Within HSE06 on r2SCAN geometries, Si3Ge:N (P-4m2, [N] = 7.5×10²⁰ cm⁻³, 6.25% of Ge sites) (ordered alloy, periodic array of neutral dopants, at the undoped r2SCAN lattice, site symmetry m, no spin-orbit coupling) (remark: not checked against measurements; another form is close in energy, and other methods may prefer it) is found to have a doping-induced shift of the lowest level of the split valence band edge (minority spin) of -0.147 eV, a spectral weight of the lowest VBM-derived level (minority spin) of 8 %, a dopant-induced shift ΔE of the second-lowest sublevel of the minority-spin valence-band edge of -0.091 eV, a share of the valence-band-edge spectral weight in its second-lowest split component (minority spin) of 45 %, a shift on doping of the third-lowest level into which the valence band edge splits (minority spin) of -0.009 eV and a spectral weight of the third-lowest level into which the valence band edge splits (minority spin) of 34 %.
heavily doped InGaZnO4 (R3m) in which 1.4×10²¹ tungsten atoms per cm³ replace 11.1% of the zinc atoms (crystalline, separate Ga and Zn layers, periodic dopants (q = 0, site sym. m), undoped r2SCAN cell, w/o SOC) was studied in HSE06 on r2SCAN geometries (remark: not checked against measurements), where its energy shift on doping of the lowest component of the split valence band maximum in the majority-spin channel equals -0.693 eV, its spectral weight w of the lowest-lying sublevel of the majority-spin valence-band edge equals 14 %, its doping-induced energy shift of the second-lowest VBM sublevel, majority spin equals -0.191 eV, its majority-spin spectral weight of the second-lowest level of the split valence band edge equals 52 %, its shift on doping of the third-lowest level into which the valence band edge splits (majority spin) equals 5.811 eV and its spectral weight of the third-lowest level into which the valence band edge splits (majority spin) equals 11 %.
4H-SiC (P63mc) with N on 1.56% of the Si sites (7.6×10²⁰ cm⁻³) (periodic array of neutral dopants, site beside 4 C (quasi-cubic), at the undoped r2SCAN lattice, site symmetry m, no spin-orbit coupling) was studied in r2SCAN meta-GGA (remark: not checked against measurements; another form is close in energy, and other methods may prefer it), where its doping-induced shift of the lowest level of the split valence band edge (minority spin) equals -0.227 eV, its spectral weight of the lowest VBM-derived level (minority spin) equals 19 %, its dopant-induced shift ΔE of the second-lowest sublevel of the minority-spin valence-band edge equals 0.004 eV, its share of the valence-band-edge spectral weight in its second-lowest split component (minority spin) equals 49 %, its shift on doping of the third-lowest level into which the valence band edge splits (minority spin) equals 0.475 eV and its spectral weight of the third-lowest level into which the valence band edge splits (minority spin) equals 22 %.
heavily doped InGaZnO4 (R3m) in which 3.1×10²¹ lutetium atoms per cm³ replace 25% of the zinc atoms (crystal with separate Ga and Zn layers, neutral dopants in a periodic supercell, undoped r2SCAN lattice parameters, without SOC) was studied in LAK on r2SCAN geometries (remark: not checked against measurements; the valence band edge is ill-defined), where its energy shift upon doping of the lowest component of the split valence band maximum equals -0.930 eV, its spectral weight of the lowest sublevel of the split valence band edge equals 21 %, its doping-induced shift of the second-lowest sublevel of the split valence band edge equals -0.477 eV and its spectral weight carried by the second-lowest component of the split valence band maximum equals 48 %.
Within LAK on r2SCAN geometries, heavily sulfur-doped β-Ga2O3 (C2/m) with dopants occupying 5.56% of the oxygen sites (3.2×10²¹ atoms/cm³) (periodic array of neutral dopants, site beside 3 Ga (1 of them tetrahedral), at the undoped r2SCAN lattice, no spin-orbit coupling) (remark: not checked against measurements; the valence band edge is ill-defined) is found to have an energy shift upon doping of the lowest component of the split valence band maximum of -0.261 eV, a spectral weight of the lowest sublevel of the split valence band edge of 37 %, a doping-induced shift of the second-lowest sublevel of the split valence band edge of -0.196 eV, a spectral weight carried by the second-lowest component of the split valence band maximum of 11 %, a shift on doping of the third-lowest level into which the valence band edge splits of 0.607 eV and a spectral weight of the third-lowest level into which the valence band edge splits of 38 %.
Within LAK on r2SCAN geometries, Al-doped 4H-SiC (P6₃mc, 1.3×10²¹ cm⁻³, 2.78% of C sites substituted) (neutral impurity under periodic boundary conditions, cubic-like (k) site surrounded by 4 Si, site-symmetry group 3m, cell held at the undoped r2SCAN lattice, without spin-orbit coupling) (remark: not checked against measurements; another form is close in energy, and other methods may prefer it) is found to have an energy shift on doping of the lowest component of the split valence band maximum in the majority-spin channel of -0.174 eV, a spectral weight w of the lowest-lying sublevel of the majority-spin valence-band edge of 78 %, a doping-induced energy shift of the second-lowest VBM sublevel, majority spin of 1.392 eV and a majority-spin spectral weight of the second-lowest level of the split valence band edge of 15 %.
Cd-doped GaN (P63mc, 2.78% of Ga sites substituted, 1.2×10²¹ cm⁻³) (neutral dopants on a regular lattice, r2SCAN cell of the dopant-free crystal, SOC off) was studied in HSE06 on r2SCAN geometries (remark: not checked against measurements; its carriers are neither clearly free nor bound; the valence band edge is ill-defined), where its doping-induced shift of the lowest level of the split valence band edge (minority spin) equals -0.148 eV, its spectral weight of the lowest VBM-derived level (minority spin) equals 58 %, its dopant-induced shift ΔE of the second-lowest sublevel of the minority-spin valence-band edge equals 0.570 eV and its share of the valence-band-edge spectral weight in its second-lowest split component (minority spin) equals 37 %.
Within LAK on r2SCAN geometries, ZnO:Se (P6₃mc) with [Se] = 5.9×10²⁰ cm⁻³ (1.39% of O sites) (neutral dopants on a regular lattice, r2SCAN cell of the dopant-free crystal, SOC off) (remark: not checked against measurements) is found to have an energy shift upon doping of the lowest component of the split valence band maximum of -0.092 eV, a spectral weight of the lowest sublevel of the split valence band edge of 24 %, a doping-induced shift of the second-lowest sublevel of the split valence band edge of 0.088 eV and a spectral weight carried by the second-lowest component of the split valence band maximum of 67 %.
Within HSE06 on r2SCAN geometries, 4H-SiC (P63mc) with Ge on 2.78% of the C sites (1.3×10²¹ cm⁻³) (periodic array of neutral dopants, site beside 4 Si (quasi-cubic), at the undoped r2SCAN lattice, site symmetry 3m, no spin-orbit coupling) (remark: not checked against measurements; another form is close in energy, and other methods may prefer it; the valence band edge is ill-defined) is found to have an energy shift upon doping of the lowest component of the split valence band maximum of -0.245 eV, a spectral weight of the lowest sublevel of the split valence band edge of 64 %, a doping-induced shift of the second-lowest sublevel of the split valence band edge of 0.716 eV and a spectral weight carried by the second-lowest component of the split valence band maximum of 32 %.
Within r2SCAN meta-GGA, the 3C polytype of SiC (F-43m) with aluminum substituting for 3.12% of the carbon at a dopant density of 1.5×10²¹ cm⁻³ (neutral dopants on a regular lattice, r2SCAN cell of the dopant-free crystal, SOC off) (remark: not checked against measurements; the valence band edge is ill-defined) is found to have an energy shift on doping of the lowest component of the split valence band maximum in the majority-spin channel of -0.295 eV, a spectral weight w of the lowest-lying sublevel of the majority-spin valence-band edge of 74 %, a doping-induced energy shift of the second-lowest VBM sublevel, majority spin of 1.183 eV and a majority-spin spectral weight of the second-lowest level of the split valence band edge of 22 %.
Within HSE06 on r2SCAN geometries, 4H-SiC (P63mc) with In on 2.08% of the Si sites (1.0×10²¹ cm⁻³) (periodic array of neutral dopants, site beside 4 C (hexagonal), at the undoped r2SCAN lattice, site symmetry 3m, no spin-orbit coupling) (remark: not checked against measurements; another form is close in energy, and other methods may prefer it; its carriers are neither clearly free nor bound; the valence band edge is ill-defined) is found to have a doping-induced shift of the lowest level of the split valence band edge (minority spin) of -0.305 eV, a spectral weight of the lowest VBM-derived level (minority spin) of 29 %, a dopant-induced shift ΔE of the second-lowest sublevel of the minority-spin valence-band edge of 0.266 eV and a share of the valence-band-edge spectral weight in its second-lowest split component (minority spin) of 67 %.
Within LAK on r2SCAN geometries, Ge-doped 3C-SiC (F-43m, 7.6×10²⁰ cm⁻³, 1.56% of C sites substituted) (neutral dopants on a regular lattice, r2SCAN cell of the dopant-free crystal, SOC off) (remark: not checked against measurements; the valence band edge is ill-defined) is found to have an energy shift upon doping of the lowest component of the split valence band maximum of -0.164 eV, a spectral weight of the lowest sublevel of the split valence band edge of 68 %, a doping-induced shift of the second-lowest sublevel of the split valence band edge of 0.515 eV and a spectral weight carried by the second-lowest component of the split valence band maximum of 30 %.
SiGe (F-43m) with 6.25% of the Ge atoms replaced by N (1.5×10²¹ cm⁻³) (ordered alloy, periodic neutral dopants on 3m-symmetry sites, pristine r2SCAN cell, no SOC) was studied in HSE06 on r2SCAN geometries (remark: not checked against measurements; another form is close in energy, and other methods may prefer it), where its doping-induced shift of the lowest level of the split valence band edge (minority spin) equals -0.146 eV, its spectral weight of the lowest VBM-derived level (minority spin) equals 55 %, its dopant-induced shift ΔE of the second-lowest sublevel of the minority-spin valence-band edge equals -0.041 eV and its share of the valence-band-edge spectral weight in its second-lowest split component (minority spin) equals 24 %.
Ga-doped ZnO (P63mc, 6.25% of Zn sites substituted, 2.6×10²¹ cm⁻³) (neutral dopants on a regular lattice, r2SCAN cell of the dopant-free crystal, SOC off) was studied in LAK on r2SCAN geometries (remark: not checked against measurements), where its energy shift upon doping of the lowest component of the split valence band maximum equals -0.591 eV, its spectral weight of the lowest sublevel of the split valence band edge equals 9 %, its doping-induced shift of the second-lowest sublevel of the split valence band edge equals -0.035 eV and its spectral weight carried by the second-lowest component of the split valence band maximum equals 80 %.
Within HSE06 on r2SCAN geometries, I-doped ZnO (P63mc, 6.25% of O sites substituted, 2.6×10²¹ cm⁻³) (neutral dopants on a regular lattice, r2SCAN cell of the dopant-free crystal, SOC off) (remark: not checked against measurements; the valence band edge is ill-defined) is found to have an energy shift upon doping of the lowest component of the split valence band maximum of -0.110 eV, a spectral weight of the lowest sublevel of the split valence band edge of 41 %, a doping-induced shift of the second-lowest sublevel of the split valence band edge of 0.317 eV and a spectral weight carried by the second-lowest component of the split valence band maximum of 35 %.
4H-SiC (P63mc) with Te on 2.78% of the C sites (1.3×10²¹ cm⁻³) (periodic array of neutral dopants, site beside 4 Si (hexagonal), at the undoped r2SCAN lattice, site symmetry m, no spin-orbit coupling) was studied in LAK on r2SCAN geometries (remark: not checked against measurements; another form is close in energy, and other methods may prefer it; the valence band edge is ill-defined), where its energy shift upon doping of the lowest component of the split valence band maximum equals -0.389 eV, its spectral weight of the lowest sublevel of the split valence band edge equals 15 %, its doping-induced shift of the second-lowest sublevel of the split valence band edge equals -0.304 eV, its spectral weight carried by the second-lowest component of the split valence band maximum equals 28 %, its shift on doping of the third-lowest level into which the valence band edge splits equals 0.222 eV and its spectral weight of the third-lowest level into which the valence band edge splits equals 33 %.